First-principles data

compound & symmetry & theory & result \\
\hline
C9H8Br2O & P2_1/c & r²SCAN + SOC & SOC-induced valence-band spin splitting 0.00 meV; valence-band linear Rashba/Dresselhaus spin-splitting coefficient 0.00 eV Å; spin-orbit-induced spin splitting in the conduction band 0.00 meV; conduction band spin splitting parameter α_c 0.00 eV Å \\
VNa2PN4 & I-4 & r²SCAN + SOC & SOC-induced valence-band spin splitting 0.00 meV; spin-orbit-induced spin splitting in the conduction band 0.00 meV \\
ScMoO4Cl & C2/m & r²SCAN + SOC & SOC-induced valence-band spin splitting 0.00 meV; valence-band linear Rashba/Dresselhaus spin-splitting coefficient 0.00 eV Å; spin-orbit-induced spin splitting in the conduction band 0.00 meV; conduction band spin splitting parameter α_c 0.00 eV Å \\
HfScAgS4 & Imma & r²SCAN + SOC & SOC-induced valence-band spin splitting 0.00 meV; valence-band linear Rashba/Dresselhaus spin-splitting coefficient 0.00 eV Å; spin-orbit-induced spin splitting in the conduction band 0.00 meV; conduction band spin splitting parameter α_c 0.00 eV Å \\